Calculated properties

Compound & Space group & Method & Result \\
\hline
BaSr2RhIn & P4/mmm & r2SCAN & reflectivity at 450 nm 35 %; reflectivity at 550 nm 40 %; reflectivity at 633 nm 45 %; reflectivity at 650 nm 46 % \\
CaIr2Ga2 & I4/mmm & r2SCAN & unscreened intraband plasma energy 3.12 eV; minimum unscreened ħω_p over polarizations 2.41 eV; first (lowest) plasmon energy 13.70 eV; Q_LSP (−ε′/ε″) at 633 nm 0.07; αs (opaque sample) 45 %; T_vis of a 10 nm film 28 % \\